Calculated properties

formula, space group, case, functional, result
orthorhombic ordered W₀.₇₅Mo₀.₂₅Si₂, "Cmmm, #65", +1.2% biaxial strain in the (010) plane, PET-MAD-S 1.6 (machine-learned potential), E_strain 5.468 meV/atom; ⟨σ∥⟩ (tension positive) 5.249 GPa
orthorhombic LaTaN₂O, "Fmmm, #69", +1.5% biaxial strain in the (100) plane, GGA-PBEsol, E_strain 8.693 meV/atom; ⟨σ∥⟩ (tension positive) 7.351 GPa
orthorhombic ordered W₁.₅Mo₀.₅Si, "Fmm2, #42", -1% uniaxial strain along [100], CHGNet 0.3.0 (machine-learned potential), E_strain 0.526 meV/atom; longitudinal stress in uniaxial tension (+) or compression (−) -1.113 GPa
trigonal Rb₃Cs₃Cd₆AsP₅, "P31m, #157", "-2.25% uniaxial strain along [1-100], other dimensions held", PET-OMAD-S (machine-learned potential), E_strain 4.009 meV/atom; longitudinal stress in uniaxial tension (+) or compression (−) -1.821 GPa
trigonal TiSn₃S₇Te, "P3m1, #156", "+2.4% uniaxial strain along [11-20], other dimensions held", rev-vdW-DF2, E_strain 3.644 meV/atom; longitudinal stress in uniaxial tension (+) or compression (−) 2.202 GPa
tetragonal Ga₃Al₂P₂Sb₃, "I4̄m2, #119", +3% shear strain between [110] and [001], GGA-PBEsol, E_strain 3.105 meV/atom; σ_shear 1.319 GPa
orthorhombic Ta₁₁W, "Cmmm, #65", "+4.5% biaxial strain in the (001) plane, other dimensions held", EAM (force field), E_strain 90.91 meV/atom; ⟨σ∥⟩ (tension positive) 16.60 GPa
orthorhombic W₂MoCo₃, "Pmm2, #25", "+2.4% biaxial strain in the (010) plane, other dimensions held", HISS, E_strain 27.90 meV/atom; ⟨σ∥⟩ (tension positive) 13.49 GPa
triclinic C₄H₅BrClN₃, "P1̄, #2", "+4.5% biaxial strain in the (001) plane, other dimensions held", r²SCAN+D3(BJ), E_strain 3.699 meV/atom; ⟨σ∥⟩ (tension positive) 0.892 GPa
trigonal IrCu₄Ag, "P3m1, #156", +3% uniaxial strain along [11-20], DFT-LDA, E_strain 5.279 meV/atom; longitudinal stress in uniaxial tension (+) or compression (−) 4.549 GPa
hexagonal Ba₃RhC₃N₃, "P6₃/m, #176", +0.8% uniaxial strain along [11-20], PET-OMat-S (machine-learned potential), E_strain 0.294 meV/atom; longitudinal stress in uniaxial tension (+) or compression (−) 0.553 GPa
monoclinic ordered Ta₀.₂Nb₀.₈Ru, "P2/m, #10", +1.6% uniaxial strain along [001], PET-OMat-S (machine-learned potential), E_strain 2.591 meV/atom; longitudinal stress in uniaxial tension (+) or compression (−) 3.235 GPa
Sn3SeTe2, I4/mmm, +1% uniaxial strain along [001], WC, E_strain 1.297 meV/atom; longitudinal stress in uniaxial tension (+) or compression (−) 1.351 GPa
tetragonal Ag₆SnSO₈, "I4₁/amd, #141", +1% biaxial strain in the (110) plane, GGA-PBEsol, E_strain 0.598 meV/atom; ⟨σ∥⟩ (tension positive) 0.819 GPa
cubic BaSnF₆, "Fm3̄m, #225", -0.8% biaxial strain in the (111) plane, r²SCAN, E_strain 0.278 meV/atom; ⟨σ∥⟩ (tension positive) -0.158 GPa
trigonal Ge₄Si₇C, "P3m1, #156", "+1.5% biaxial strain in the (0001) plane, other dimensions held", PET-MAD-S 1.6 (machine-learned potential), E_strain 5.593 meV/atom; ⟨σ∥⟩ (tension positive) 2.994 GPa